We ran r2SCAN meta-GGA on PaS [Fm3̄m] and found that its magnetic moment is 0.35 μB/atom.
We ran r2SCAN meta-GGA on copper aluminum sulfide (CuAlS₂) [P4̄2c] and found that its electronic permittivity by r2SCAN is 5.97.
When LiMgBr₃ [R3̄] is calculated with r2SCAN+rVV10, the volume is 24.0 Å³/atom.
We ran r2SCAN meta-GGA on LuYO₃ [P6₃cm] and found that its shear modulus is 67 GPa and its Young's modulus is 175 GPa.
We ran r2SCAN meta-GGA on YSi₃O [P3̄m1] (temperature: 300) and found that its lattice thermal conductivity in its best direction at 300 K by the Boltzmann equation in r2SCAN is 27.42 W/(m K), its mean lattice thermal conductivity with one isotope of each element at 300 K by the Boltzmann equation in r2SCAN is 22.23 W/(m K), its share of the heat-carrying phonons' scattering that is by four-phonon collisions at 300 K by the Boltzmann equation in r2SCAN is 3.9 %, its free path beyond which half of the heat is carried at 300 K by the Boltzmann equation in r2SCAN is 46.8 nm, its lattice thermal conductivity along a at 300 K by the Boltzmann equation in r2SCAN is 27.42 W/(m K) and its lattice thermal conductivity along b at 300 K by the Boltzmann equation in r2SCAN is 27.42 W/(m K).
We ran Boltzmann equation in r2SCAN+rVV10 on CsKAs [P63/mmc] and found that its mean width of the phonons, as a share of their frequency, at 300 K by the Boltzmann equation in r2SCAN is 12.84 %.
When LiTiB4 [P6/mmm] is calculated with r2SCAN meta-GGA, the formation energy is -0.57 eV/atom.
When AlGeO₃ [P2₁/c] is calculated with HSE06 hybrid DFT, the calculated band gap is 6.18 eV.